Calculations on the aqueous cleavage of the Si-Ge bond of SiH2(GeH3)-GeH3 (a cluster model of SiGe) by OH⁻ (2 further explicit waters, etchant at 1 mol/L, associative path) with LC-ωPBE-D3(BJ)/SMD//B3LYP-D4 (remark: this method missed its lab check) yield a Gibbs free energy of the product complex relative to the separated reactants at 25 °C of -54.4 kJ mol⁻¹.
Calculations on Fe on Ga's site next to Sc on Ga's site in wurtzite GaN (space group P63mc) (charge +1, spin 2, about C1 symmetry, nucleus: Ga with 4 N at 1.92 to 1.97 Å, 3.24 Å from the atom with the most spin) with r2SCAN on HSE06 geometries yield a C_Q(⁶⁹Ga) of 13.7 MHz and a site spin magnetisation (Voronoi-cell integration) of 0.015 electrons.
Calculations on the point defect Sn(Cd) in zincblende cadmium telluride (space group F-43m, No. 216) (charge +2, atom: Cd with 4 Te at 2.81 to 2.96 Å, 4.7 Å from the defect) with r2SCAN ΔSCF (remark: such values missed their lab check, which had only other elements) yield a ΔBE(Cd 3d) vs. defect-free bulk of 0.57 eV, an initial-state term of ΔE_B(Cd 3d) (defective minus perfect crystal) of 0.58 eV and a screening contribution to the Cd 3d binding-energy shift with respect to the pristine crystal of -0.01 eV.
Calculations on a Ga atom (bonded to 4 O; 3.14 Å from the defect) at interstitial H (charge -1; as H on metal; nearest metals Ga at 1.6 Å, Zn at 1.7 Å, Zn at 2.8 Å, Ga at 3.1 Å and Zn at 3.4 Å) in amorphous Ga-Zn oxide (Ga:Zn = 1:2) with r²SCAN (remark: not checked against measurements; a learned potential made the glass; usually not the lowest form at this charge; includes a lasting rearrangement of the glass; without the cell's charged background, about 0.2 eV higher per unit of positive charge; with the core hole its sign may differ) yield an initial-state gallium 1s core-electron binding energy minus its mean value in the film without defects of -0.04 eV and an initial-state Ga 1s core-level binding energy shift relative to the same atom in the defect-free structure of -0.25 eV.
With r²SCAN, we obtain for substitutional phosphorus on an tantalum site in a-Ta4N5 (averaged over sites) (remark: not checked against measurements; a learned potential made the glass; only 1 site gave a value; sites were chosen for an easy hop of the host's atom) a binding energy to a neighboring Ta vacancy (positive = attractive) of -0.03 eV and a vacancy-assisted diffusion activation energy measured from the Ta self-diffusion value (difference of migration barriers, less the binding to the vacancy) of 0.43 eV.
With RPBE on r2SCAN geometries, we obtain for Be diffusion via vacancies in zirconium nitride (ZrN) (space group Fm-3m, No. 225) (N-site substitutional–vacancy pair, vacancy also on the N site) (remark: not checked against measurements; activation energies built on it missed their lab check) a migration energy for three-dimensional diffusion of 3.22 eV and a highest saddle-point energy for solute jumps, relative to the most stable solute–vacancy pair of 3.22 eV.
With RPBE on r2SCAN geometries, we obtain for Nb dissolved in titanium disilicide (TiSi2) (space group Cmcm, No. 63) (chemical potentials bounded by the elemental phases or spontaneous vacancy formation, competing compounds not considered) (remark: the same calculation in r2SCAN missed its lab check; this route is in doubt) an equilibrium activation energy for diffusion by the Ti vacancy mechanism, relative to its most stable site (Ti-rich limit) of 7.38 eV and an equilibrium activation energy for diffusion by the Ti vacancy mechanism, relative to its most stable site (Si-rich limit) of 6.00 eV.
Calculations on interstitial K near the interface of HfO2/SiO2 on Si(001) (model 2) (3.2 Å into the amorphous SiO2 from interface 4, the lower (001) face of Si against SiO2, bonded to 5 O at charge +1, Fermi level at the VBM of Si, against bcc K) with HSE (remark: one site in one model; a hybrid's energy for a metal is a doubtful reference; not checked against measurements) yield a formation energy, charge state +1 of -2.82 eV.